Calculated properties

| Compound | Case | Functional | Metastable transition level ε(2−/1−) measured from the VBM [eV] | Metastable transition level ε(3−/2−) measured from the VBM [eV] |
|---|---|---|---|---|
| monoclinic HfO2 | In–Mg complex (InHf–MgHf) | DFT (r2SCAN) | 1.15 | 0.61 |